First-principles data

Germanium diffusion by exchange with a vacancy in cubic RuSi [Pm-3m] (at a Si lattice site with a paired Si vacancy, rich limits bounded by the pure elements or by spontaneously forming vacancies, no competing compounds included) was studied in optB86b-vdW on r2SCAN geometries (remark: the same calculation in r2SCAN missed its lab check; diffusion in real samples may be far faster), where its Q with thermal equilibrium vacancies (Ru-rich limit) equals 1.71 eV and its Q with thermal equilibrium vacancies (Si-rich limit) equals 2.32 eV.